With PBEsol, we obtain for BaSrReSnO6 in P3m1 (on the lattice of BaSrMnSnO6) a net moment of 0.3 μB/atom.
Calculations on Fe2Ni2O in Cmmm (+0.75% uniaxial strain along [001]) with PBE yield a density of states within about 0.2 eV of the Fermi level of 0.648 states/eV per atom, a spin polarisation near the Fermi level of -61.90 % and a largest spin moment on one atom of 2.936 μB.